When tetragonal LaHg₃Al (space group I4mm, No. 107) is calculated with MACE-MPA-0 (machine-learned potential) (remark: without LO-TO splitting), the highest-frequency Γ mode without LO–TO splitting is 291 cm-1.
We ran r²SCAN on monoclinic Ag₄AuSn (space group C2, No. 5) (-1.2% [001] uniaxial strain) (remark: without LO-TO splitting) and found that its highest-frequency Γ mode without LO–TO splitting is 155 cm-1.